Computed values

DFT (r2SCAN) run on cubic GaP, substitutional Sb on the Ga site, q = 0 (remark: such values missed their lab check, which had only other elements; one k-point can split like atoms by about 0.3 eV) finished: average initial-state P 2p core-level shift (CLS, binding-energy scale) from pristine bulk for 3 atoms in the shell 2.6 Å from the defect center, lower in value of the shell's 2 environments = -0.19 eV, initial-state P 2p core-level binding energy shift relative to the pristine crystal for an atom 2.6 Å from the defect center (higher value of 2 inequivalent site types at that distance) = 0.48 eV, initial-state Ga 2p core-level shift (CLS) in binding energy vs. pristine bulk, mean over 3 atoms 3.6 Å from the defect centre = 0.02 eV, initial-state Ga 2p core-level shift (CLS) in binding energy vs. pristine bulk, mean over 6 atoms 4.0 Å from the defect centre = -0.11 eV, initial-state Ga 2p core-level shift (CLS) in binding energy vs. pristine bulk, mean over 3 atoms 4.1 Å from the defect centre = 0.18 eV